Calculated properties

Formula  Symmetry  Method  Mean atomic volume [Å^3/atom]
Ba2PbFeO6  P4mm  DFT (r2SCAN)  14.2
RbCdF3  I4/mcm  r2SCAN+rVV10  16.8